DFT results

Crystal	System	Theory	Remark	Result
Si(100)-(2×1) with one OH and one H on each dimer, all OH on the same side of the dimer row	etch step (*Si)2(*SiH)Si(OH) + HF(g) + HF(g) → (*Si)2(*SiH)SiF + HF(g) + H2O(g) (HF replacing OH, with a second HF as the proton's relay), 1.18 nm² cell	r²SCAN+rVV10	-	Si-F distance of the newly formed bond in the product 1.62 Å
a-SiO2 with 4.1 Si-CH3 groups/nm²	etch step (*O)3Si(CH3) + HF(g) + NH3(g) → (*O)2SiF(CH3) + *OH + NH3(g) (HF breaking the Si-O back bond, with NH3 as the proton's relay), at the Si that starts bonded to O at 1.62, O at 1.64, O at 1.67 and C at 1.85 Å, whose 1.62 Å bond breaks, 1.45 nm² cell	r²SCAN+rVV10	may include the release of crowding strain; one patch of a glass that a learned potential made; one site of one small amorphous model	product Si-F bond length (new bond) 1.59 Å; product O-H bond length (new bond) 0.96 Å
Si0.5Ge0.5(100)-(2×1), with one H on each dimer atom	etch step (*Ge)(*GeH)(*Si)SiH + HF(g) + HF(g) → (*Ge)(*GeH)(*Si)SiF + HF(g) + H2(g) (HF replacing H, with a second HF as the proton's relay), at a site where one Si atom starts bonded to H at 1.49, Si at 2.36, Ge at 2.40, Ge at 2.45 Å, 1.22 nm² cell	r²SCAN+rVV10	one random arrangement of the alloy	Si-F distance of the newly formed bond in the product 1.61 Å
(10-10)-oriented β-Si3N4 covered by NH2 and NH species at respective areal densities of 4.5 and 4.5 per nm²	etch step (*N)3Si(NH2) + HF(g) + NH3(g) → (*N)3SiF + NH3(g) + NH3(g) (HF replacing NH2, with NH3 as the proton's relay), 1.32 nm² cell	r²SCAN+rVV10	-	product Si-F bond length (new bond) 1.62 Å